Task: estimate the DFT-r2SCAN result for Pd at the coincidence interface of Ru(0001) with O-terminated α-quartz SiO2(0001) (substituting on the most compressed Ru site, one solute atom per 0.82 nm², matched at 13:4 surface cells, rotated by 13.9°, SiO2 strained by -0.9% and -0.9%) (remark: not checked against measurements; an idealized interface, with no sites tried inside the SiO2).
Answer: segregation energy from a substitutional site in bulk Ru (negative if bound) -0.15 eV

Task: estimate the r2SCAN+rVV10 result for layered hexagonal ZnO, held flat, with Sc substituted on 8.33% of cation sites and 4.17% of cation sites left vacant for charge compensation (stress-free, Zn$_{42}$Sc$_{4}$O$_{48}$ SQS supercell, one configuration).
Answer: effective coordination number of Zn 4.3, mean bond length of Zn 2.018 Å, effective coordination number of Sc 4.7, mean bond length of Sc 2.031 Å, effective coordination number of O 4.2 and mean bond length of O 2.020 Å

Task: estimate the HSE06 on r2SCAN geometries result for an O atom (bonded to 3 In and 1 Ga; 3.21 Å from the defect) at an O vacancy holding one H (charge +1; as H on metal; the missing O was bonded to 3 Ga; nearest metals Ga at 1.7 Å, Ga at 2.0 Å, Ga at 2.3 Å, Ga at 3.3 Å and In at 3.5 Å) in amorphous In-Ga-O with In:Ga = 1:1 (remark: such values missed their lab check; a learned potential made the glass).
Answer: quadrupole coupling C_Q of ¹⁷O -2.05 MHz

Q: What does LAK ΔSCF on r2SCAN geometries give for an added O atom (bonded to 1 Hf at 1.98 Å and 2 Mo at 2.00 to 2.06 Å; 1.5 Å outside the electrode's outer plane) at interstitial O (1.5 Å outside the electrode's outer plane) in a stack of Mo(110)/monoclinic HfO$_{2}$(010)/Mo(110) with an excess of 5.6 O atoms nm⁻² (remark: atoms' shifts narrowly missed their lab check; one small model of the interface; the oxide's binding energies are probably too high)?
A: The core-level O 1s binding energy (from the Fermi level, calibrated to one measured line) is 530.02 eV.

Task: estimate the rev-vdW-DF2 result for Cl transfer from adsorbed SiCl$_{3}$I to the Ni/Si-terminated NiSi(010) surface (unit cell with b < a < c) to give SiCl$_{2}$I* and Cl* (remark: this method missed its lab check; only an estimate, as no saddle converged).
Answer: activation barrier from the adsorbed reactant 0.18 eV and energy of the transition state relative to the gas-phase reactant -0.45 eV

Q: What does DFT-r2SCAN give for a pair made of O-site C and Hf-site Ta (C$_{O}$–Ta$_{Hf}$) in ferroelectric orthorhombic hafnia (charge -3, at a 4-fold site of O, C1 symmetry, atom: the defect's C, with 1 Ta, 3 Hf and 1 O as neighbours)?
A: The single-atom (Einstein) wavenumber (stiffest axis, with all other atoms held) is 826 cm-1, the single-atom (Einstein) wavenumber (middle axis, with all other atoms held) is 680 cm-1 and the single-atom (Einstein) wavenumber (softest axis, with all other atoms held) is 644 cm-1.

Q: What does DFT-HSE06 give for Cd on Ga's site in beta-Ga2O3 [C2/m] (charge 0, spin 1/2, on the Ga site with 6 O at a mean 2.00 Å, about C1 symmetry, nucleus: Ga with 4 O at 1.82 to 1.88 Å, 1.88 Å from the atom with the most spin)?
A: The quadrupole coupling eQVzz/h of ⁶⁹Ga is 17.3 MHz, the field-gradient asymmetry η is 0.47, the net spin on the atom (in its Voronoi cell) is -0.004 electrons, the net s spin on the atom (in its PAW sphere) is -0.003 electrons, the net p spin on the atom (in its PAW sphere) is -0.006 electrons and the net d spin on the atom (in its PAW sphere) is 0.004 electrons.

Q: What does LDA on r2SCAN+rVV10 geometries give for a polar o-phase (Pca21) Hf$_{0.5}$Zr$_{0.5}$O$_{2}$ (010) film with 4 layers of metal ions and vacuum on both sides (polarization along the c axis, alternating Hf/Zr layers, coverage of 2 H$_{2}$O per 27 Å² on each surface) (remark: not checked against measurements)?
A: The energy relative to the bulk monoclinic (P21/c) phase and free H2O at 0 K is -154.3 meV per cation.

Task: estimate the RPBE + defect scattering theory result for Cl on Si's site near Si on Ti's site in TiSi2 [Fddd] (with a the shortest axis and c the longest) (remark: not checked against measurements).
Answer: residual resistivity in the dilute limit (averaged over directions) 36.2 μΩ cm per at.%

Task: estimate the transition-state theory on r2SCAN+rVV10 result for the reaction Sr-O + NH3 → Sr-NH2 + H-O of one molecule with one Sr-O bond in SrTiO$_{3}$ (amorphous) (at one 2.5 Å bond picked as typical, with the attacked Sr bonded to 8 O, and the leaving O to 1 Ti and 4 Sr at angles of 87°, 95°, 104° and 105° to the bond) (remark: not checked against measurements; a learned potential made the glass; other bonds change too; may be several orders of magnitude too high; the search is unsure in glasses with a metal; includes the molecule's move from another atom, where it may react more easily; the attacked bond doesn't fully break; no tunnelling or back reaction).
Answer: log10 of the rate constant in s⁻¹ (once the molecule is beside the bond, 25 °C) -7.5

Q: What does rev-vdW-DF2 give for the bond-breaking step CH$_{3}$OH* → CH$_{2}$OH* + hydrogen adatom on rhodium (211) with a preadsorbed CH$_{2}$CHCH$_{2}$ density of 2.8 nm⁻² (in-plane cell area 1.07 nm²) (remark: this method missed its lab check on clean surfaces' barriers)?
A: The activation barrier from the adsorbed reactant is 0.72 eV, the reverse activation barrier from the separately adsorbed products is 0.76 eV and the energy of the transition state less that on the clean surface, both relative to the gas is 0.46 eV.

Task: estimate the RPBE//r2SCAN+rVV10 result for the reaction GaH* + 2 F* → Ga vacancy + GaHF2(g) at a top Ga atom (originally bonded to 5 F) on GaF$_{3}$(01$\bar{1}$2) at its fivefold site (surface area of 2.01 nm² per cell) (remark: not checked against measurements; a state may be metastable).
Answer: desorption energy of the etch product 1.65 eV